When GdCu6O8Cl (space group Fm-3m) is calculated with r2SCAN+U, the V/N is 12.3 Å3/atom.